1. Y2CuAl [P4/mmm]: HSE (remark: doubtful: it includes the strain energy of another functional's geometry) E<sub>f</sub> -0.4 eV per atom
2. Ni<sub>6</sub>Ga<sub>2</sub>Zn [C2/m, monoclinic]: r²SCAN E<sub>f</sub> -0.2 eV per atom
3. NbAg<sub>2</sub> [Immm, orthorhombic]: MS-PBEl E<sub>f</sub> 0.2 eV per atom
4. NbTi<sub>2</sub>SiC<sub>4</sub> [P3m1, trigonal]: HSE (remark: doubtful: it includes the strain energy of another functional's geometry) E<sub>f</sub> -0.1 eV per atom